First-principles data

According to DD-PBE0, a substitutional nitrogen impurity (N_O) in low-density (5.24 g cm⁻³) amorphous InGaZnO4 (O site originally coordinated by two Ga at 1.86 and 1.88 Å and one Zn at 2.04 Å) (remark: a learned potential made the glass; not checked against measurements, and a related check on crystals missed; one site in one model) has a reaction energy for filling the oxygen vacancy with ½N2 (charge state 0 → -1, Fermi level at the CBM, negative if favorable) of -0.86 eV and a reaction energy for filling the oxygen vacancy with ½N2 (charge state +2 → -1, Fermi level at the CBM, negative if favorable) of -1.42 eV.